DD-PBE0 on HSE06 geometries predicts that the B_C-H_i associate in 4H-silicon carbide in P63mc (4H polytype, charge -1, spin 1/2, on the quasi-cubic site of C, about Cs symmetry, nucleus: B with 1 H at 1.31 Å and 4 Si at 1.93 to 1.99 Å, part of the defect, 1.31 Å from the atom with the most spin) (remark: this charge is never the stable one; rough, as it's sensitive to the k-mesh) has an isotropic hyperfine parameter a for ¹¹B of 22.9 MHz and a ¹¹B anisotropic hyperfine constant b (A∥ = a + 2b) of 2.85 MHz. HSE06 gives B_i in α-quartz silica (charge +2, spin 1/2, about C1 symmetry, nucleus: B with 3 O at 1.48 to 1.54 Å and 1 Si at 2.33 Å, part of the defect and with the most spin) (remark: this charge is never the stable one; in a test radical the isotropic part was over 25% off the all-electron value) an isotropic hyperfine parameter a for ¹¹B of 659 MHz and a ¹¹B anisotropic hyperfine constant b (A∥ = a + 2b) of 42.0 MHz.